Computed values

Task: estimate the r2SCAN-D4/SMD//B3LYP-D4 result for the aqueous cleavage of the Si-Si bond of SiH-Si across the dimer of a nine-atom cage cut from Si(100) and capped with H (a cluster model of silicon) by HF (with 3 extra water molecules treated explicitly, 1 mol L⁻¹ etchant, direct pathway involving no adduct) (remark: this method missed its lab check; in ωB97M-V/SMD it lies below a neighboring minimum, so is no barrier from that side).
Answer: G_rel of the 2nd TS (H transfer, 25 °C, reference: reactants at infinite separation) 80.8 kJ/mol

Q: What does ωB97M-V/C-PCM//B3LYP-D4 give for HF-mediated Si–O bond cleavage of Si(OH)3-OH in water (microsolvated by 2 extra waters, 1 mol/L etchant, associative route) (remark: this method missed its lab check; in ωB97M-V/SMD it lies below a neighboring minimum, so is no barrier from that side)?
A: The ΔG(TS2, 2 H transfers) vs. separated reactants at 25 °C is 61.8 kJ/mol.

Q: What does ωB97M-V/C-PCM//B3LYP-D4 give for H2SO4-induced splitting of Si(OSiH3)2(OH)-OSiH3 (SiO2 model cluster) at its Si–O bond under aqueous conditions (microsolvated by 3 additional H2O, c(preassociated etchant) = 1 mol/L, associative path) (remark: this method missed its lab check; in ωB97M-V/SMD it lies below a neighboring minimum, so is no barrier from that side)?
A: The Gibbs free energy of TS2 (Si–O bond cleavage) relative to the separated reactants at 25 °C is 65.6 kJ/mol.

Task: estimate the ωB97M-V/C-PCM//B3LYP-D4 result for the silicon nitride wet-etch step in which water, aided by NH3, cleaves the Si-N bond of the model cluster SiF3-NHSiH3 in aqueous solution (microsolvated by 3 extra waters, 1 mol/L etchant, associative route) (remark: this method missed its lab check; in ωB97M-V/SMD it lies below a neighboring minimum, so is no barrier from that side).
Answer: ΔG(TS2, 2 H transfers) vs. separated reactants at 25 °C 7.9 kJ/mol, Gibbs free energy of the fourth transition state (H transfer) relative to the separated reactants at 25 °C -9.7 kJ/mol and free energy of TS5 (Si-N bond breaking) at 25 °C with respect to the separated reactants -4.0 kJ/mol